| Formula | Symmetry | System | Method | Surface formation energy [J/m^2] |
|---|---|---|---|---|
| tristrontium aluminate (Sr$_{3}$Al$_{2}$O$_{6}$) | C2/c, No. 15 | (20$\bar{1}$) slab | r²SCAN | 1.08 |
| La3Cu2 | I4/mmm | (105) surface | r²SCAN | 0.83 |